1. Ti2Nb2MoN5 [Cm, monoclinic], biaxially strained by +1.2% in the (001) plane: GGA-PBEsol longest distance from Ti to its first shell of neighbours 2.169 Å, strain normal to the (001) plane -0.904 %
2. TiPtSi2 [P2_1/m, monoclinic], biaxially strained by +0.75% in the (001) plane: GGA-PBEsol longest distance from Ti to its first shell of neighbours 2.978 Å, strain normal to the (001) plane -0.756 %